First-principles data

| Formula | Symmetry | Theory | Volume per atom [Å3/atom] |
|---|---|---|---|
| GaBAs$_2$ | R3m | PET-OMat-S (machine-learned potential) | 18.7 |